Cu6SbAsSe8 (space group Amm2), -0.75% biaxial strain in the (001) plane
functional: optB88-vdW
density of states within about 0.4 eV of the Fermi level: 0.490 states/eV per atom
energy relative to the unstrained cell: 0.406 meV/atom
mean in-plane stress, positive in tension: -0.418 GPa

TaTiS$_{2}$Se$_{2}$ (space group C2/m)
functional: PBE+D3(BJ)
volume: 19.7 Å³ per atom

Pd$_{2}$SiGe (space group P2$_{1}$), uniaxial strain ∥ [010]: -1%
functional: vdW-DF-cx
density of states within about 0.2 eV of the Fermi level: 0.308 states/eV per atom

Zr3GeO8 (space group I-42m), +0.5% uniaxial strain along [100]
functional: rigid-ion Morse (force field)
energy relative to the unstrained cell: -23.04 meV/atom
uniaxial stress, positive in tension: -7.321 GPa